gaseous Rh(iPr-amd)3, iPr-amd: N,N'-diisopropylacetamidinato
functional: PBE0-D3(BJ)
shortest Rh–N bond distance between the central atom and a ligand: 2.066 Å
longest Rh–N coordination distance at the Rh center: 2.078 Å
intrinsic atomic orbital (IAO) charge of the central Rh atom: 0.97 e
atoms-in-molecules (AIM) charge of the central Rh atom: 1.21 e

gaseous Rh(Me-amd)(cod)⁺, doublet, cation of: (1,5-cyclooctadiene)(N,N'-dimethylacetamidinato)rhodium
functional: ωB97X-D3(BJ)
shortest distance from the central rhodium atom to a ligand nitrogen atom: 2.002 Å
longest Rh(center)–N(ligand) distance: 2.007 Å
shortest distance from the central rhodium atom to a ligand carbon atom: 2.206 Å
longest Rh(center)–C(ligand) distance: 2.213 Å
θ(N–Rh–N): 65 °
N-Rh-cod angle: 147 degrees